{"compound": "clean m-ZrO2(-111)", "system": "surface Zr atom (bonded to 6 O, and to O and C of the adsorbate; 0.9 Å below the adsorbate-free surface's top heavy atom) beside intact adsorbed CO2, surface coverage 0.75 nm⁻²", "method": "PBEsol ΔSCF on r²SCAN+rVV10 geometries", "remark": "its lab check passed, but had no case like this; its calibration, in a metal, may not carry over; less sure for a transition metal in a compound", "core-level Zr 3d5/2 binding energy (from the vacuum level of the adsorbate-free surface, calibrated to one measured line) [eV]": 186.65}